Computed values

Compound	Space group	System	Functional	Remark	Result
Ta2MoWSi2C6	Cm	+2.4% biaxial strain in the (001) plane	HISS	-	electronic DOS in a window of about ±0.4 eV centered on the Fermi energy 0.250 states/eV per atom; elastic strain energy 16.05 meV atom⁻¹; ⟨σ$_{∥}$⟩ (tension positive) 8.716 GPa
CuZrP2	P4/nmm	at 1.5 GPa	MN12-SX	-	theoretical bandgap energy 0.0 eV
C$_{12}$H$_{14}$N$_{4}$O$_{6}$Zn	P$\bar{1}$, triclinic	under 1 GPa	r²SCAN+D3(BJ)	-	softest optical mode frequency at q = 0 (negative if unstable) 39.17 cm⁻¹
Zr$_{2}$SOH$_{2}$Br$_{2}$	Pm, monoclinic	-	LDA	-	electron effective mass m* 1.50 m₀
CoNi5Al	I4mm	-	PBEsol+DMFT	-	maximum PM-phase persistent d-shell moment 1.208 μB; maximum instantaneous local moment of a d shell 1.720 μB; quasiparticle mass enhancement 2.499
CsSbTe$_{2}$	R3m, rhombohedral	-	r2SCAN	doubtful	m$_{h}$* (harmonic average over directions) 1.423 m₀
SrMg$_{6}$Zn$_{4}$	P$\bar{6}$m2, hexagonal	-	MACE-MPA-0 (machine-learned potential)	-	bulk modulus K 38 GPa
Ba2Ag3Se2Te2	I4/mmm	-	LDA	-	theoretical bandgap energy 0.0 eV